Formula & Theory & Remark & Reaction enthalpy at 298 K [kJ/mol] \\
\hline
gas-phase reaction Sn(vinyl)4 → SnH(vinyl)3 + C2H2 & CCSD(T)//PBE0-D3(BJ) & not checked against measurements & 155.3 \\